Computed values

1. Rb2LiAgThO4 (Cm): DFT-LDA (remark: doubtful: the cell and its end members may not have kept one structure) energy of mixing from Rb2Li2ThO4 and Rb2Ag2ThO4 in the C2/m structure 14.39 meV/atom